Simulation summary

At the r²SCAN+rVV10 level, C2H8ClNOGe in No. 2 (at 4.5 GPa) shows a mean atomic volume of 9 Å³/atom.